Calculated properties

vdW-DF-C09 run on VSn2Se6 [No. 12] (remark: doubtful: it includes the strain energy of another functional's geometry) finished: heat of formation = -0.44 eV/atom
DFT-PBEsol run on TiRuSi [No. 62] (remark: doubtful: the average over energy may be far from the value at the Fermi level itself, and can even change the other way) finished: density of states N(E) averaged over approximately E_F ± 0.4 eV = 0.594 states/eV per atom